First-principles data

orthorhombic LaGe₂NbO₆ (Amm2, #38) was studied in r2SCAN meta-GGA (remark: doubtful), where its m_e* equals 0.84 m_0.
Within DFT (PBEsol), MgSb2TiS6 (R3) is found to have a m_e* of 1.21 m_0.
BaMg2P2 (P-3m1) (+2.25% biaxial strain in the (0001) plane, other dimensions held) was studied in r2SCAN meta-GGA, where its m_e* equals 0.40 m_0.
monoclinic Ca₄IBr₇ (Cm, #8) was studied in r2SCAN meta-GGA, where its m_e* equals 0.77 m_0.
Within DFT-LDA, perovskite MgGeO₃ (ε_biax = +1% in the (001) plane, all other strains zero) is found to have a m_e* of 0.36 m_0.
TiSiO4 (Cmmm) was studied in DFT (PBE), where its m_e* equals 0.84 m_0.
defect chalcopyrite CdGa₂Te₄ was studied in DFT (PBEsol), where its m_e* equals 0.11 m_0.
Within DFT-LDA, GeBi2Sb2S7 (P3m1) is found to have a m_e* of 0.20 m_0.